Formula	Symmetry	System	Method	Volume [Å³ per atom]
Pb6SeTe5	P-3m1	-1% uniaxial strain along [11-20]	SevenNet-l3i5 (machine-learned potential)	34.4
Ga2 Ge3 Li2 O12 Si1	P1, no. 1	-	DFT (PBE)	11.3
Al2 O6 Pb1 Zr1	R32, no. 155	-	SevenNet-l3i5 (machine-learned potential)	10.7
In2GeSiO7	Cm	-	DFT (PBEsol)	12.5
B7 N6 Sb1	I-4m2, no. 119	-	DFT (PBEsol)	7.5
La1 O3 Y1	P3m1, no. 156	-	DFT (PBE)	15.2
RuB4	Pnnm	-2.4% uniaxial strain along [100]	PET-OMAD-S (machine-learned potential)	8.0
Al2 In1 N3	P3m1, no. 156	-	optB88-vdW	12.5
O6 Pb2 Ti1 Zr1	P4mm, no. 99	under uniaxial strain of +0.8% in the [100] direction	PET-OMat-S (machine-learned potential)	14.3
Al1 In1 N3 Sc1	P4mm, no. 99	-	DFT (PBEsol)	10.9
InGaScAlO6	R3	-	MACE-MPA-0 (machine-learned potential)	10.9
Sc2InN3	P-3m1	+2% biaxial strain in the (0001) plane	CHGNet 0.3.0 (machine-learned potential)	12.2